DFT results

## Ga₂HfZn (P4/mmm), lattice parameters set to TiZnGa₂ values
AM05 results
D(E) averaged from about 0.2 eV below to about 0.2 eV above EF: 0.229 states/eV per atom
⟨vF⟩: 9.362 10⁵ m/s

## AuCuIrTi (Pmmm), lattice parameters set to TiIrRhCu values
DFT (PBEsol) results
D(E) averaged from about 0.2 eV below to about 0.2 eV above EF: 0.709 states/eV per atom
⟨vF⟩: 3.060 10⁵ m/s
direction-averaged Drude plasma frequency: 4.074 eV
ρ × λ (directional average): 11.30 10⁻¹⁶ Ω m²

## PtTa₃ (Pm3̄n)
r2SCAN-L results
D(E) averaged from about 0.2 eV below to about 0.2 eV above EF: 1.165 states/eV per atom

## Ta2WNb3 (Amm2)
HSE06 hybrid DFT results
D(E) averaged from about 0.2 eV below to about 0.2 eV above EF: 0.975 states/eV per atom